Simulation summary

DFT-PBEsol gives the tetragonal SrIrGe3(100) surface in I4mm (6.7 Å slab) a work function of 3.92 eV.

DFT-r2SCAN gives the (101) surface of Ti4RuPd in P4/mmm (8.7 Å film) a mean distance to the nearest neighbour of 2.607 Å, a distance between the film's outermost nuclei of 7.662 Å and a shortest distance between two atoms of 2.415 Å.

MVS gives the (11-20) surface of CaHgBr2 in R-3m (10.4 Å film) an electron affinity of 2.28 eV.

DFT-HSE06 gives the rhombohedral SrNiSi2(11-20) surface in R3m (7.8 Å slab) a work function of 3.40 eV.

DFT-PBEsol gives the point defect Cu(i)^{0} in monoclinic barium metaniobate in C2/m (supercell of 27 atoms) (remark: doubtful) a net spin moment of the cell of 0.106 μB and a largest spin moment on one atom of 0.021 μB.

DFT-HSE06 predicts that Ta2Mo in I4/mmm has a density of states within about 0.2 eV of the Fermi level of 0.796 states/eV per atom and a mean Fermi velocity of 5.501 10⁵ m/s.

DFT-PBEsol predicts that the point defect Ta(Hf) in hexagonal La3HfBi5 in P6_3/mcm (1 out of 4) has a substitution energy of 1.39 eV.

DFT-r2SCAN gives Sn substituting for In (site 8 of 8) in In8PAs3Sb4 in Pmm2 (1 in 16) a calculated gap between filled and empty levels of 0.000 eV.

DFT (LDA) predicts that the point defect Ge(Al) (12-fold site) in tetragonal Mn3CoAl4 in P4/mmm (1 out of 16) has a density of states within about 0.4 eV of the Fermi level of 0.550 states/eV per atom, a spin polarisation near the Fermi level of -32.63 %, a net spin moment of the cell of 29.53 μB and a largest spin moment on one atom of 2.685 μB.

HISS gives trigonal NbTi2Si2C5 in P3m1 a density of states within about 0.4 eV of the Fermi level of 0.249 states/eV per atom.

DFT-r2SCAN predicts that the orthorhombic Ba2PdO3(001) surface in Immm (13.2 Å slab) has an ionization potential of 2.39 eV.

DFT-r2SCAN gives the monoclinic InGeTe3(010) surface in P2_1/m (8.5 Å slab) a mean distance to the nearest neighbour of 2.716 Å, a distance between the film's outermost nuclei of 7.186 Å and a shortest distance between two atoms of 2.628 Å.